{"formula": "C interstitial near the SiO₂/4H-SiC(11̄00) interface", "case": "0.9 Å into the 4H-SiC from interface 1, bonded to 3 C at charge +2, bonded to 3 C + 1 Si at charge -2", "xc": "HSE06 hybrid DFT", "remark": "one site in one model; the defect moves or rebonds away from this site; this method missed its lab check", "isotropic C-13 hyperfine coupling of the atom with the most spin (charge state -1) [MHz]": 64.6}
{"formula": "C interstitial near the Al₂O₃/4H-SiC(0001) interface", "case": "1.7 Å into the 4H-SiC from interface 2, the C face, (000-1), of 4H-SiC against Al2O3, bonded to 2 C at charge +2, bonded to 2 C + 1 Si at charge -2", "xc": "HSE06 hybrid DFT", "remark": "one site in one model; the defect moves or rebonds away from this site; this method missed its lab check", "isotropic C-13 hyperfine coupling of the atom with the most spin (charge state -1) [MHz]": 80.2}